DFT results

crystal	symmetry	functional	hydrogen adsorption energy calculated with the RPBE functional [eV]	energy of adsorption of CO (GGA-RPBE) [eV]	E_ads(H) − E_ads(CO) (RPBE) [eV]
Pd2AgBi(110) surface	Fm-3m	RPBE	-0.113	-0.91	0.80